Relaxed structures from a DFT study of the reaction SiH2Br2(g) → SiH2Br* + Br* (dissociative adsorption; the two halves go to facing atoms of two dimer rows) at whichever two nearby dimer atoms give the lowest path (bare Ge and bare Ge) on clean Ge(001)-2×1

They can include metastable forms and reference structures, such as a clean host or a free molecule. Learned potentials proposed many of the starting structures, and made any amorphous part.

A slab (Br2Ge112H34Si), relaxed in r2SCAN+rVV10 with the first 64 atoms held:
149
Lattice="16.001 0 0 0 16.001 0 0 0 27.5" pbc="T T F"
H 2 0.829 6
H 6 0.829 6
H 10.001 0.829 6
H 14.001 0.829 6
H 2 3.171 6
H 6 3.171 6
H 10.001 3.171 6
H 14.001 3.171 6
H 2 4.829 6
H 6 4.829 6
H 10.001 4.829 6
H 14.001 4.829 6
H 2 7.171 6
H 6 7.171 6
H 10.001 7.171 6
H 14.001 7.171 6
H 2 8.83 6
H 6 8.83 6
H 10.001 8.83 6
H 14.001 8.83 6
H 2 11.172 6
H 6 11.172 6
H 10.001 11.172 6
H 14.001 11.172 6
H 2 12.83 6
H 6 12.83 6
H 10.001 12.83 6
H 14.001 12.83 6
H 2 15.172 6
H 6 15.172 6
H 10.001 15.172 6
H 14.001 15.172 6
Ge 2 2 7
Ge 6 2 7
Ge 10.001 2 7
Ge 14.001 2 7
Ge 2 6 7
Ge 6 6 7
Ge 10.001 6 7
Ge 14.001 6 7
Ge 2 10.001 7
Ge 6 10.001 7
Ge 10.001 10.001 7
Ge 14.001 10.001 7
Ge 2 14.001 7
Ge 6 14.001 7
Ge 10.001 14.001 7
Ge 14.001 14.001 7
Ge 0 2 8.414
Ge 4 2 8.414
Ge 8.001 2 8.414
Ge 12.001 2 8.414
Ge 0 6 8.414
Ge 4 6 8.414
Ge 8.001 6 8.414
Ge 12.001 6 8.414
Ge 0 10.001 8.414
Ge 4 10.001 8.414
Ge 8.001 10.001 8.414
Ge 12.001 10.001 8.414
Ge 0 14.001 8.414
Ge 4 14.001 8.414
Ge 8.001 14.001 8.414
Ge 12.001 14.001 8.414
Ge 4.067 0.001 9.831
Ge 7.994 0.002 9.825
Ge 12.063 0.001 9.824
Ge 15.99 0.002 9.839
Ge 4.022 4 9.826
Ge 7.959 3.996 9.818
Ge 12.005 3.995 9.817
Ge 15.921 3.995 9.818
Ge 4.067 8.001 9.819
Ge 8.003 8.004 9.82
Ge 12.046 8.001 9.823
Ge 15.956 8.01 9.815
Ge 4.026 11.997 9.83
Ge 7.955 12.001 9.826
Ge 12.01 12.005 9.818
Ge 15.937 11.996 9.832
Ge 10.035 0.002 11.149
Ge 1.955 3.972 11.122
Ge 2.008 8.017 11.102
Ge 2.042 0.015 11.167
Ge 9.981 4.006 11.157
Ge 10.031 8 11.165
Ge 1.976 12.001 11.154
Ge 9.985 11.994 11.157
Ge 6.036 0.003 11.334
Ge 14.027 0.005 11.339
Ge 5.992 3.986 11.313
Ge 13.954 3.994 11.323
Ge 6.039 8.004 11.314
Ge 14.008 8.002 11.331
Ge 5.985 12.002 11.332
Ge 13.961 12.007 11.327
Ge 1.953 6.011 12.441
Ge 10.009 1.999 12.537
Ge 9.973 5.994 12.543
Ge 2.027 9.977 12.544
Ge 9.988 10.006 12.541
Ge 1.999 13.998 12.547
Ge 10.004 14.005 12.531
Ge 2.02 2.018 12.579
Ge 6.09 5.992 12.745
Ge 6.025 2.003 12.801
Ge 13.986 2.006 12.802
Ge 13.931 5.993 12.781
Ge 6.083 9.997 12.786
Ge 13.94 10.009 12.788
Ge 6.031 14.002 12.794
Ge 13.973 14.003 12.798
Ge 3.917 5.999 13.887
Ge 0.078 2.146 14.142
Ge 8.104 2.138 14.14
Ge 0.047 5.818 14.061
Ge 8.128 5.913 14.142
Ge 3.985 9.994 14.115
Ge 8.146 10.082 14.138
Ge 0.058 10.172 14.085
Ge 0.072 13.9 14.124
Ge 8.107 13.861 14.141
Ge 11.892 14.122 14.148
Ge 3.939 14.159 14.125
Ge 3.942 1.887 14.159
Ge 11.902 1.878 14.15
Ge 11.866 6.153 14.156
Ge 11.876 9.842 14.164
Ge 0.992 0.021 14.918
Ge 8.991 0.001 14.922
Ge 10.98 4.01 14.917
Ge 0.769 7.988 14.864
Ge 10.979 11.985 14.915
Ge 3.066 4.024 15.041
Ge 2.994 12.072 14.954
Ge 3.247 7.923 15.246
Ge 8.817 7.997 15.268
Ge 3.378 0.011 15.747
Ge 8.594 4.018 15.745
Ge 0.593 12.016 15.73
Ge 8.598 11.975 15.741
Ge 11.379 0 15.757
Ge 0.6 4.027 15.764
Ge 11.356 7.995 15.823
Br 7.631 7.999 17.34
Br 4.318 5.016 17.448
Si 3.61 7.195 17.497
H 2.335 7.122 18.251
H 4.646 7.89 18.286

A slab (Br2Ge112H34Si), relaxed in r2SCAN+rVV10 with the first 64 atoms held:
149
Lattice="16.001 0 0 0 16.001 0 0 0 27.5" pbc="T T F"
H 2 0.829 6
H 6 0.829 6
H 10.001 0.829 6
H 14.001 0.829 6
H 2 3.171 6
H 6 3.171 6
H 10.001 3.171 6
H 14.001 3.171 6
H 2 4.829 6
H 6 4.829 6
H 10.001 4.829 6
H 14.001 4.829 6
H 2 7.171 6
H 6 7.171 6
H 10.001 7.171 6
H 14.001 7.171 6
H 2 8.83 6
H 6 8.83 6
H 10.001 8.83 6
H 14.001 8.83 6
H 2 11.172 6
H 6 11.172 6
H 10.001 11.172 6
H 14.001 11.172 6
H 2 12.83 6
H 6 12.83 6
H 10.001 12.83 6
H 14.001 12.83 6
H 2 15.172 6
H 6 15.172 6
H 10.001 15.172 6
H 14.001 15.172 6
Ge 2 2 7
Ge 6 2 7
Ge 10.001 2 7
Ge 14.001 2 7
Ge 2 6 7
Ge 6 6 7
Ge 10.001 6 7
Ge 14.001 6 7
Ge 2 10.001 7
Ge 6 10.001 7
Ge 10.001 10.001 7
Ge 14.001 10.001 7
Ge 2 14.001 7
Ge 6 14.001 7
Ge 10.001 14.001 7
Ge 14.001 14.001 7
Ge 0 2 8.414
Ge 4 2 8.414
Ge 8.001 2 8.414
Ge 12.001 2 8.414
Ge 0 6 8.414
Ge 4 6 8.414
Ge 8.001 6 8.414
Ge 12.001 6 8.414
Ge 0 10.001 8.414
Ge 4 10.001 8.414
Ge 8.001 10.001 8.414
Ge 12.001 10.001 8.414
Ge 0 14.001 8.414
Ge 4 14.001 8.414
Ge 8.001 14.001 8.414
Ge 12.001 14.001 8.414
Ge 4.066 0 9.825
Ge 7.987 0.002 9.823
Ge 12.061 0 9.824
Ge 15.989 0.001 9.824
Ge 4.013 4 9.825
Ge 7.937 4 9.823
Ge 12.013 4 9.825
Ge 15.937 4 9.823
Ge 4.065 8.001 9.825
Ge 7.986 7.999 9.823
Ge 12.061 8.001 9.825
Ge 15.989 8.001 9.824
Ge 4.015 12.001 9.824
Ge 7.937 12.001 9.821
Ge 12.013 12 9.823
Ge 15.939 12.001 9.822
Ge 2.035 0.002 11.144
Ge 10.028 0.001 11.145
Ge 1.967 4.002 11.145
Ge 9.968 3.997 11.145
Ge 2.034 8.001 11.144
Ge 10.027 8.002 11.145
Ge 1.969 12.001 11.143
Ge 9.968 12.002 11.14
Ge 14.031 0 11.326
Ge 5.971 3.999 11.329
Ge 13.97 3.999 11.329
Ge 6.033 8.002 11.333
Ge 14.032 8 11.327
Ge 5.972 12.002 11.329
Ge 13.972 12.001 11.325
Ge 6.034 15.998 11.332
Ge 2.002 2.002 12.535
Ge 10.002 2 12.539
Ge 2 6.003 12.535
Ge 9.999 6 12.531
Ge 2.006 10.001 12.533
Ge 10.001 10.002 12.528
Ge 2.005 14.001 12.531
Ge 10.005 14.002 12.524
Ge 6.004 1.999 12.791
Ge 14.002 1.998 12.789
Ge 6 5.998 12.79
Ge 14.005 6 12.789
Ge 6.01 10.005 12.792
Ge 14.006 10 12.784
Ge 6.014 13.997 12.796
Ge 14.002 14.001 12.784
Ge 3.917 1.872 14.129
Ge 11.92 1.863 14.132
Ge 0.087 2.129 14.127
Ge 8.09 2.124 14.136
Ge 0.087 5.874 14.132
Ge 8.087 5.864 14.127
Ge 3.915 6.13 14.128
Ge 11.916 6.118 14.12
Ge 3.92 9.875 14.128
Ge 11.906 9.871 14.095
Ge 0.089 10.132 14.124
Ge 8.098 10.147 14.133
Ge 0.087 13.876 14.121
Ge 8.106 13.857 14.133
Ge 3.92 14.131 14.126
Ge 11.904 14.126 14.095
Ge 0.987 0 14.914
Ge 3.016 4.001 14.916
Ge 11.018 3.992 14.918
Ge 0.985 8.004 14.919
Ge 8.975 8.003 14.897
Ge 3.018 12.003 14.917
Ge 8.998 15.993 14.909
Ge 11.077 11.997 14.995
Ge 3.378 0 15.74
Ge 0.624 4 15.741
Ge 8.628 3.998 15.744
Ge 3.377 8.003 15.739
Ge 11.361 8.003 15.702
Ge 0.623 12.008 15.731
Ge 11.386 15.98 15.73
Ge 8.634 12 15.779
H 14.029 9.736 16.566
Br 12.542 12.192 17.534
Si 13.542 10.202 17.877
H 12.546 9.333 18.518
Br 15.241 10.485 19.243

A slab (Br2Ge112H34Si), relaxed in r2SCAN+rVV10 with the first 64 atoms held:
149
Lattice="16.001 0 0 0 16.001 0 0 0 27.5" pbc="T T F"
H 2 0.829 6
H 6 0.829 6
H 10.001 0.829 6
H 14.001 0.829 6
H 2 3.171 6
H 6 3.171 6
H 10.001 3.171 6
H 14.001 3.171 6
H 2 4.829 6
H 6 4.829 6
H 10.001 4.829 6
H 14.001 4.829 6
H 2 7.171 6
H 6 7.171 6
H 10.001 7.171 6
H 14.001 7.171 6
H 2 8.83 6
H 6 8.83 6
H 10.001 8.83 6
H 14.001 8.83 6
H 2 11.172 6
H 6 11.172 6
H 10.001 11.172 6
H 14.001 11.172 6
H 2 12.83 6
H 6 12.83 6
H 10.001 12.83 6
H 14.001 12.83 6
H 2 15.172 6
H 6 15.172 6
H 10.001 15.172 6
H 14.001 15.172 6
Ge 2 2 7
Ge 6 2 7
Ge 10.001 2 7
Ge 14.001 2 7
Ge 2 6 7
Ge 6 6 7
Ge 10.001 6 7
Ge 14.001 6 7
Ge 2 10.001 7
Ge 6 10.001 7
Ge 10.001 10.001 7
Ge 14.001 10.001 7
Ge 2 14.001 7
Ge 6 14.001 7
Ge 10.001 14.001 7
Ge 14.001 14.001 7
Ge 0 2 8.414
Ge 4 2 8.414
Ge 8.001 2 8.414
Ge 12.001 2 8.414
Ge 0 6 8.414
Ge 4 6 8.414
Ge 8.001 6 8.414
Ge 12.001 6 8.414
Ge 0 10.001 8.414
Ge 4 10.001 8.414
Ge 8.001 10.001 8.414
Ge 12.001 10.001 8.414
Ge 0 14.001 8.414
Ge 4 14.001 8.414
Ge 8.001 14.001 8.414
Ge 12.001 14.001 8.414
Ge 4.06 0 9.824
Ge 7.988 0 9.823
Ge 12.064 0 9.825
Ge 4.013 4.001 9.825
Ge 7.938 4.002 9.824
Ge 12.015 3.999 9.824
Ge 15.94 4.002 9.823
Ge 4.061 7.999 9.827
Ge 7.988 8 9.826
Ge 12.066 8 9.825
Ge 15.991 8 9.827
Ge 4.012 12.001 9.824
Ge 7.937 12.002 9.824
Ge 12.013 12.001 9.824
Ge 15.936 12.002 9.822
Ge 15.983 15.998 9.82
Ge 1.968 4.001 11.145
Ge 9.969 3.995 11.145
Ge 10.034 7.996 11.147
Ge 1.967 12 11.142
Ge 9.968 11.997 11.145
Ge 2.022 15.995 11.139
Ge 10.033 15.999 11.145
Ge 2.032 7.992 11.155
Ge 6.031 0.002 11.326
Ge 14.033 0.002 11.331
Ge 5.97 4.007 11.33
Ge 13.973 4.001 11.328
Ge 6.031 8.001 11.331
Ge 14.035 7.999 11.331
Ge 5.97 12.004 11.329
Ge 13.969 12.004 11.328
Ge 1.995 1.991 12.514
Ge 10.002 1.996 12.537
Ge 10.006 5.994 12.534
Ge 1.993 10.002 12.53
Ge 9.999 9.997 12.536
Ge 2.001 13.998 12.534
Ge 10.002 13.998 12.532
Ge 2.015 5.993 12.551
Ge 6.003 2.003 12.782
Ge 14.012 2.003 12.791
Ge 6.005 6.005 12.801
Ge 14.012 5.997 12.793
Ge 6.002 10.004 12.787
Ge 13.998 10.004 12.786
Ge 6.002 14.005 12.791
Ge 14.004 14.002 12.793
Ge 3.895 1.881 14.075
Ge 11.921 1.874 14.125
Ge 0.1 2.14 14.131
Ge 8.084 2.131 14.131
Ge 0.096 5.858 14.138
Ge 8.096 5.87 14.13
Ge 3.919 6.145 14.142
Ge 11.921 6.131 14.126
Ge 3.91 9.9 14.114
Ge 11.914 9.876 14.127
Ge 0.08 10.139 14.125
Ge 8.085 10.129 14.133
Ge 0.092 13.875 14.131
Ge 8.091 13.874 14.127
Ge 3.917 14.148 14.13
Ge 11.914 14.133 14.128
Ge 0.995 0.007 14.908
Ge 8.988 0.004 14.913
Ge 11.022 4.002 14.911
Ge 0.973 8.004 14.89
Ge 8.99 8.002 14.916
Ge 3.012 12.022 14.918
Ge 11.014 12.004 14.915
Ge 3.062 4.003 14.982
Ge 3.386 0.034 15.721
Ge 11.379 0.005 15.739
Ge 8.632 4 15.742
Ge 3.349 8.04 15.716
Ge 11.381 8.003 15.737
Ge 0.62 12.005 15.743
Ge 8.623 12.004 15.741
Ge 0.628 3.997 15.776
Br 4.55 3.442 17.518
Br 6.333 6.612 17.688
H 3.363 6.143 18.122
Si 4.626 5.468 18.468
H 4.818 5.247 19.911

A slab (Br2Ge112H37Si, net moment 1 μB), relaxed in r2SCAN+rVV10 with the first 64 atoms held:
152
Lattice="16.001 0 0 0 16.001 0 0 0 27.5" pbc="T T F"
H 2 0.829 6
H 6 0.829 6
H 10.001 0.829 6
H 14.001 0.829 6
H 2 3.171 6
H 6 3.171 6
H 10.001 3.171 6
H 14.001 3.171 6
H 2 4.829 6
H 6 4.829 6
H 10.001 4.829 6
H 14.001 4.829 6
H 2 7.171 6
H 6 7.171 6
H 10.001 7.171 6
H 14.001 7.171 6
H 2 8.83 6
H 6 8.83 6
H 10.001 8.83 6
H 14.001 8.83 6
H 2 11.172 6
H 6 11.172 6
H 10.001 11.172 6
H 14.001 11.172 6
H 2 12.83 6
H 6 12.83 6
H 10.001 12.83 6
H 14.001 12.83 6
H 2 15.172 6
H 6 15.172 6
H 10.001 15.172 6
H 14.001 15.172 6
Ge 2 2 7
Ge 6 2 7
Ge 10.001 2 7
Ge 14.001 2 7
Ge 2 6 7
Ge 6 6 7
Ge 10.001 6 7
Ge 14.001 6 7
Ge 2 10.001 7
Ge 6 10.001 7
Ge 10.001 10.001 7
Ge 14.001 10.001 7
Ge 2 14.001 7
Ge 6 14.001 7
Ge 10.001 14.001 7
Ge 14.001 14.001 7
Ge 0 2 8.414
Ge 4 2 8.414
Ge 8.001 2 8.414
Ge 12.001 2 8.414
Ge 0 6 8.414
Ge 4 6 8.414
Ge 8.001 6 8.414
Ge 12.001 6 8.414
Ge 0 10.001 8.414
Ge 4 10.001 8.414
Ge 8.001 10.001 8.414
Ge 12.001 10.001 8.414
Ge 0 14.001 8.414
Ge 4 14.001 8.414
Ge 8.001 14.001 8.414
Ge 12.001 14.001 8.414
Ge 4.053 0 9.835
Ge 7.983 -0.001 9.834
Ge 15.998 0.005 9.835
Ge 4.027 3.997 9.811
Ge 7.952 3.995 9.817
Ge 12.015 3.996 9.817
Ge 15.945 3.993 9.808
Ge 4.039 8.003 9.826
Ge 7.978 8.005 9.818
Ge 12.04 8.002 9.819
Ge 15.97 8.006 9.811
Ge 4.016 12.004 9.83
Ge 7.941 12.001 9.829
Ge 12.028 12.003 9.826
Ge 15.966 12.001 9.834
Ge 12.06 15.999 9.823
Ge 1.98 3.993 11.111
Ge 9.98 3.999 11.144
Ge 10.013 8.004 11.148
Ge 1.995 8.051 11.137
Ge 9.982 12 11.139
Ge 1.992 12.006 11.18
Ge 2.032 15.995 11.187
Ge 10.035 15.996 11.156
Ge 5.984 3.984 11.314
Ge 13.98 3.987 11.307
Ge 6.017 8.021 11.317
Ge 14.007 8.018 11.309
Ge 5.971 12.001 11.339
Ge 13.991 12.002 11.328
Ge 6.021 15.982 11.344
Ge 14.027 15.982 11.324
Ge 1.929 6.009 12.423
Ge 2.024 2.032 12.543
Ge 9.998 2.004 12.54
Ge 9.956 5.994 12.515
Ge 9.971 10.011 12.521
Ge 10 13.992 12.544
Ge 1.998 10.016 12.569
Ge 2.037 14 12.589
Ge 6.048 6 12.735
Ge 13.985 5.996 12.735
Ge 6.01 1.991 12.794
Ge 13.98 1.988 12.77
Ge 6.005 10.002 12.81
Ge 14.06 10.004 12.789
Ge 5.977 13.989 12.826
Ge 14.026 13.994 12.806
Ge 3.877 6.052 13.888
Ge 0.081 6.01 14.028
Ge 3.929 1.82 14.147
Ge 11.912 1.851 14.142
Ge 0.078 1.977 14.083
Ge 8.09 2.119 14.137
Ge 8.102 5.872 14.124
Ge 11.901 6.014 14.061
Ge 11.93 9.983 14.055
Ge 3.901 10.053 14.135
Ge 8.11 10.13 14.119
Ge 8.081 13.854 14.138
Ge 11.925 14.131 14.131
Ge 0.138 10.128 14.152
Ge 0.097 13.791 14.172
Ge 3.897 14.029 14.184
Ge 10.954 3.945 14.946
Ge 10.968 12.042 14.949
Ge 1.048 15.898 14.938
Ge 8.986 15.983 14.918
Ge 3.207 4.013 15.025
Ge 8.701 8.002 15.216
Ge 0.717 4.01 15.285
Ge 0.701 8.013 15.273
Ge 3.204 7.951 15.268
Ge 11.2 8.005 15.308
Ge 3.132 12.016 15.413
Ge 3.421 15.958 15.747
Ge 11.377 15.986 15.747
Ge 8.566 4.001 15.761
Ge 0.565 11.957 15.84
Ge 8.582 11.984 15.768
H 0.246 7.917 16.744
H 0.341 4.035 16.775
H 11.719 7.993 16.753
Br 3.981 4.933 17.523
Si 3.83 7.254 17.46
Br 8.053 7.99 17.487
H 5.161 7.647 17.966
H 2.785 7.5 18.48

A slab (Br2Ge112H34Si, net moment 2 μB), relaxed in r2SCAN+rVV10 with the first 64 atoms held:
149
Lattice="16.001 0 0 0 16.001 0 0 0 27.5" pbc="T T F"
H 2 0.829 6
H 6 0.829 6
H 10.001 0.829 6
H 14.001 0.829 6
H 2 3.171 6
H 6 3.171 6
H 10.001 3.171 6
H 14.001 3.171 6
H 2 4.829 6
H 6 4.829 6
H 10.001 4.829 6
H 14.001 4.829 6
H 2 7.171 6
H 6 7.171 6
H 10.001 7.171 6
H 14.001 7.171 6
H 2 8.83 6
H 6 8.83 6
H 10.001 8.83 6
H 14.001 8.83 6
H 2 11.172 6
H 6 11.172 6
H 10.001 11.172 6
H 14.001 11.172 6
H 2 12.83 6
H 6 12.83 6
H 10.001 12.83 6
H 14.001 12.83 6
H 2 15.172 6
H 6 15.172 6
H 10.001 15.172 6
H 14.001 15.172 6
Ge 2 2 7
Ge 6 2 7
Ge 10.001 2 7
Ge 14.001 2 7
Ge 2 6 7
Ge 6 6 7
Ge 10.001 6 7
Ge 14.001 6 7
Ge 2 10.001 7
Ge 6 10.001 7
Ge 10.001 10.001 7
Ge 14.001 10.001 7
Ge 2 14.001 7
Ge 6 14.001 7
Ge 10.001 14.001 7
Ge 14.001 14.001 7
Ge 0 2 8.414
Ge 4 2 8.414
Ge 8.001 2 8.414
Ge 12.001 2 8.414
Ge 0 6 8.414
Ge 4 6 8.414
Ge 8.001 6 8.414
Ge 12.001 6 8.414
Ge 0 10.001 8.414
Ge 4 10.001 8.414
Ge 8.001 10.001 8.414
Ge 12.001 10.001 8.414
Ge 0 14.001 8.414
Ge 4 14.001 8.414
Ge 8.001 14.001 8.414
Ge 12.001 14.001 8.414
Ge 4.052 0.001 9.837
Ge 7.984 0 9.835
Ge 12.068 0.001 9.827
Ge 15.999 0.005 9.836
Ge 4.019 3.998 9.815
Ge 7.954 3.995 9.815
Ge 12.015 3.996 9.817
Ge 15.937 3.994 9.811
Ge 4.05 8.002 9.822
Ge 7.98 8.004 9.82
Ge 12.043 8.002 9.821
Ge 15.967 8.008 9.81
Ge 4.013 11.996 9.833
Ge 7.943 12.001 9.826
Ge 12.019 12.004 9.822
Ge 15.957 11.998 9.831
Ge 1.967 3.972 11.119
Ge 9.983 3.998 11.145
Ge 2 8.032 11.123
Ge 9.981 12.001 11.145
Ge 2.031 0.002 11.187
Ge 10.016 8.002 11.151
Ge 1.976 12.006 11.183
Ge 10.039 15.999 11.152
Ge 14.037 0.001 11.335
Ge 5.985 3.976 11.303
Ge 13.972 3.98 11.312
Ge 6.021 8.014 11.323
Ge 14.012 8.007 11.314
Ge 5.974 12.011 11.333
Ge 13.98 12.022 11.319
Ge 6.022 15.993 11.344
Ge 1.953 6.005 12.429
Ge 10.007 2.002 12.542
Ge 9.954 5.999 12.523
Ge 9.963 10.002 12.528
Ge 10.004 13.997 12.544
Ge 2.022 2.023 12.571
Ge 2.041 9.982 12.574
Ge 2.034 13.999 12.576
Ge 6.051 5.982 12.727
Ge 14.002 5.99 12.745
Ge 6.004 2 12.799
Ge 14.023 2.001 12.801
Ge 6.022 10.014 12.795
Ge 14.023 10.014 12.763
Ge 5.983 13.999 12.819
Ge 14.032 14.008 12.806
Ge 3.898 5.992 13.897
Ge 11.928 1.857 14.136
Ge 8.091 2.128 14.133
Ge 0.083 5.829 14.07
Ge 8.094 5.86 14.117
Ge 11.913 6.026 14.071
Ge 11.924 9.977 14.076
Ge 3.945 10.08 14.143
Ge 8.104 10.14 14.12
Ge 0.087 10.215 14.134
Ge 8.084 13.865 14.134
Ge 11.931 14.145 14.131
Ge 3.93 1.877 14.166
Ge 0.105 2.145 14.156
Ge 0.115 13.872 14.158
Ge 3.901 14.066 14.162
Ge 0.803 8.014 14.841
Ge 1.026 0.008 14.904
Ge 10.964 3.948 14.934
Ge 10.971 12.056 14.937
Ge 8.988 15.995 14.916
Ge 3.058 4.016 15.052
Ge 3.283 7.95 15.222
Ge 8.654 7.998 15.203
Ge 11.186 8.001 15.355
Ge 3.174 12.051 15.399
Ge 11.379 -0.001 15.745
Ge 3.396 15.984 15.721
Ge 0.595 4.032 15.777
Ge 8.576 4.003 15.759
Ge 0.615 12.025 15.813
Ge 8.586 11.995 15.763
Br 7.834 7.971 17.417
Br 4.246 5.017 17.473
Si 3.653 7.238 17.475
H 4.777 7.879 18.188
H 2.425 7.265 18.305

A slab (Br2Ge112H34Si), relaxed in r2SCAN+rVV10 with the first 64 atoms held:
149
Lattice="16.001 0 0 0 16.001 0 0 0 27.5" pbc="T T F"
H 2 0.829 6
H 6 0.829 6
H 10.001 0.829 6
H 14.001 0.829 6
H 2 3.171 6
H 6 3.171 6
H 10.001 3.171 6
H 14.001 3.171 6
H 2 4.829 6
H 6 4.829 6
H 10.001 4.829 6
H 14.001 4.829 6
H 2 7.171 6
H 6 7.171 6
H 10.001 7.171 6
H 14.001 7.171 6
H 2 8.83 6
H 6 8.83 6
H 10.001 8.83 6
H 14.001 8.83 6
H 2 11.172 6
H 6 11.172 6
H 10.001 11.172 6
H 14.001 11.172 6
H 2 12.83 6
H 6 12.83 6
H 10.001 12.83 6
H 14.001 12.83 6
H 2 15.172 6
H 6 15.172 6
H 10.001 15.172 6
H 14.001 15.172 6
Ge 2 2 7
Ge 6 2 7
Ge 10.001 2 7
Ge 14.001 2 7
Ge 2 6 7
Ge 6 6 7
Ge 10.001 6 7
Ge 14.001 6 7
Ge 2 10.001 7
Ge 6 10.001 7
Ge 10.001 10.001 7
Ge 14.001 10.001 7
Ge 2 14.001 7
Ge 6 14.001 7
Ge 10.001 14.001 7
Ge 14.001 14.001 7
Ge 0 2 8.414
Ge 4 2 8.414
Ge 8.001 2 8.414
Ge 12.001 2 8.414
Ge 0 6 8.414
Ge 4 6 8.414
Ge 8.001 6 8.414
Ge 12.001 6 8.414
Ge 0 10.001 8.414
Ge 4 10.001 8.414
Ge 8.001 10.001 8.414
Ge 12.001 10.001 8.414
Ge 0 14.001 8.414
Ge 4 14.001 8.414
Ge 8.001 14.001 8.414
Ge 12.001 14.001 8.414
Ge 4.047 0.003 9.816
Ge 7.978 0.003 9.816
Ge 15.982 0.001 9.823
Ge 4.017 4.001 9.83
Ge 7.946 4.001 9.832
Ge 12.013 3.995 9.829
Ge 15.938 4.001 9.825
Ge 4.052 7.997 9.818
Ge 7.982 7.999 9.821
Ge 12.053 8.006 9.835
Ge 15.981 8 9.826
Ge 4.011 12.001 9.823
Ge 7.96 11.999 9.823
Ge 12.042 12.002 9.813
Ge 15.944 12.001 9.825
Ge 12.059 15.997 9.827
Ge 2.023 0.001 11.146
Ge 10.012 0.008 11.141
Ge 1.968 4.004 11.147
Ge 2.028 7.998 11.145
Ge 10.007 11.985 11.13
Ge 9.976 4.005 11.163
Ge 10.009 7.988 11.16
Ge 1.971 11.998 11.153
Ge 6.017 0.024 11.306
Ge 14.03 -0.001 11.334
Ge 5.977 4.014 11.338
Ge 13.972 4.005 11.332
Ge 6.019 7.974 11.312
Ge 14.028 8 11.335
Ge 5.984 11.995 11.308
Ge 13.984 11.995 11.339
Ge 1.999 2.001 12.534
Ge 2.001 6.002 12.542
Ge 2.006 9.995 12.541
Ge 10.076 10.011 12.532
Ge 1.998 14.004 12.538
Ge 10.076 13.988 12.495
Ge 10.013 1.993 12.554
Ge 9.982 5.993 12.555
Ge 5.968 9.986 12.744
Ge 5.954 14.014 12.736
Ge 5.991 2.007 12.791
Ge 14.006 2.002 12.791
Ge 6.018 6.003 12.819
Ge 13.985 6 12.798
Ge 13.998 9.993 12.802
Ge 14.014 14.004 12.794
Ge 8.07 9.886 14.037
Ge 8.057 14.066 14.036
Ge 3.907 1.877 14.13
Ge 11.928 1.891 14.146
Ge 0.089 2.127 14.132
Ge 8.072 2.185 14.142
Ge 0.079 5.87 14.128
Ge 8.122 5.918 14.136
Ge 3.918 6.136 14.135
Ge 11.906 6.166 14.144
Ge 11.92 9.843 14.15
Ge 3.924 9.852 14.135
Ge 0.09 10.121 14.13
Ge 0.092 13.863 14.143
Ge 3.912 14.139 14.13
Ge 11.919 14.119 14.109
Ge 9.089 0.11 14.917
Ge 3.011 4.009 14.918
Ge 11.008 4.028 14.909
Ge 0.99 7.993 14.922
Ge 3.04 11.992 14.893
Ge 8.931 11.975 14.873
Ge 0.987 15.998 14.923
Ge 8.912 7.944 15.319
Ge 11.402 11.997 15.253
Ge 0.619 4.001 15.743
Ge 8.625 4.041 15.74
Ge 0.661 11.987 15.741
Ge 11.459 15.991 15.742
Ge 3.384 0.007 15.75
Ge 3.388 7.993 15.765
Ge 11.443 8.007 15.827
Br 7.733 8.095 17.368
Si 11.733 12.236 17.594
Br 13.737 13.19 17.844
H 10.724 13.138 18.2
H 11.753 10.944 18.318
